First-principles data

Within DFT (r2SCAN), Cs4PaO2(CO3)3 [C2/c] is found to have a magnetization M of 0.05 μ_B/atom.

Within DFT (r2SCAN), Gd3NbO7 [P-1] is found to have a magnetization M of 0.00 μ_B/atom.

Within DFT (r2SCAN), Na3Pu3S8V [No. 166] is found to have a magnetization M of 1.07 μ_B/atom.

Within r2SCAN+rVV10, HfPu2Rb3Te6 [No. 12] is found to have a magnetization M of 0.92 μ_B/atom.